First-principles data

Compound  System  Method  Remark  Energy of the heaped or upright form relative to the flat-lying form [eV]
3-atom aluminum nucleus on the surface of monolayer MoSe$_{2}$  no reaction with the surface  DFT-PBEsol  the same calculation in r2SCAN+rVV10 missed its lab check; the program warned about an electronic state  0.15
a 4-atom Al cluster on θ-TaN(0001), with a full layer of NH in the places of the next N  unreacted with the surface  RPBE  the same calculation in r2SCAN+rVV10 missed its lab check; rests on an intact structure that is metastable against reacting with the surface; an idealized termination  -1.15
supported Fe_3 cluster on bare β-phase Si$_{3}$N$_{4}$(0001)  no reaction with the surface  DFT-PBEsol  the same calculation in r2SCAN+rVV10 missed its lab check; an atom lies within the surface; the surface is metastable, as it has a lower form  1.36
Nb_5/TiN(111)-Ti (clean surface, Ti-terminated)  no reaction with the surface  DFT-PBEsol  the same calculation in r2SCAN+rVV10 missed its lab check; includes a change of the slab's own moment; the slab's magnetism may be an artefact  1.01
Rh(111)-supported Sn4 cluster  no reaction with the surface  DFT-PBEsol  the same calculation in r2SCAN+rVV10 missed its lab check  1.88
4-atom rhenium nucleus on the clean MgO(100) surface  no reaction with the surface  rev-vdW-DF2  the same calculation in r2SCAN+rVV10 missed its lab check  0.47
5-atom zinc nucleus on the clean RuO$_{2}$(110) surface  no reaction with the surface  RPBE  the same calculation in r2SCAN+rVV10 missed its lab check; the slab's magnetism may be an artefact  0.15
Ag(111)-supported Nb4 cluster  no reaction with the surface  r²SCAN+rVV10  this method missed its lab check  0.89